Computed values

When Ag3PdNi (space group P2/m) (at 8 GPa) is calculated with DFT (r2SCAN) (remark: doubtful), the volume is 14.6 Å³/atom.

We ran vdW-DF-C09 on AsBaFMg (space group P4/nmm) and found that its volume is 22.7 Å³/atom.